- P2N6H10S (space group P21/c): r²SCAN+rVV10 average Bader volume per P atom 4.2 Å3, average Bader volume per N atom 17.3 Å3, average Bader volume per H atom 3.3 Å3, average Bader volume per S atom 31.8 Å3
- yttrium magnesium copper germanide Y2MgCu3Ge4 (space group P-4m2): DFT (r2SCAN) average Bader volume per Y atom 16.1 Å3, average Bader volume per Mg atom 5.8 Å3, average Bader volume per Cu atom 15.9 Å3, average Bader volume per Ge atom 22.8 Å3
- Cs2US2Cl4 (space group C2/m): r²SCAN+rVV10 average Bader volume per Cs atom 36.3 Å3, average Bader volume per U atom 17.1 Å3, average Bader volume per S atom 32.6 Å3, average Bader volume per Cl atom 30.7 Å3
- Nowotny chimney-ladder Rh17Ge22: DFT (r2SCAN) average Bader volume per Rh atom 17.1 Å3, average Bader volume per Ge atom 15.1 Å3
- TiVCo2 (space group P4/mmm): DFT (r2SCAN) average Bader volume per Ti atom 9.5 Å3, average Bader volume per V atom 10.8 Å3, average Bader volume per Co atom 15.2 Å3
- Sc4AgAu2Zn (space group R-3m): DFT (r2SCAN) average Bader volume per Sc atom 11.5 Å3, average Bader volume per Ag atom 25.0 Å3, average Bader volume per Au atom 30.5 Å3, average Bader volume per Zn atom 22.0 Å3
- RbGeH3 (space group P21/m): DFT (r2SCAN) average Bader volume per Rb atom 29.1 Å3, average Bader volume per Ge atom 26.7 Å3, average Bader volume per H atom 12.7 Å3
- CeHO (space group P4/nmm): DFT (r2SCAN) average Bader volume per Ce atom 18.9 Å3, average Bader volume per O atom 15.1 Å3, average Bader volume per H atom 10.1 Å3
- BiCrGeO6 (space group P42nm): r²SCAN+U average Bader volume per Bi atom 12.3 Å3, average Bader volume per Cr atom 7.7 Å3, average Bader volume per Ge atom 6.2 Å3, average Bader volume per O atom 12.0 Å3
- intermetallic Zr2Fe3Ga (space group P63/mmc): DFT (r2SCAN) average Bader volume per Zr atom 14.8 Å3, average Bader volume per Fe atom 15.0 Å3, average Bader volume per Ga atom 16.4 Å3
- zirconium niobium silicide ZrNbSi (space group Pnma): DFT (r2SCAN) average Bader volume per Zr atom 15.2 Å3, average Bader volume per Nb atom 17.7 Å3, average Bader volume per Si atom 21.3 Å3
- rubidium silver plutonium chloride Rb2AgPuCl6 (space group I4/m): r²SCAN+U average Bader volume per Rb atom 30.4 Å3, average Bader volume per Ag atom 19.4 Å3, average Bader volume per Pu atom 20.2 Å3, average Bader volume per Cl atom 33.8 Å3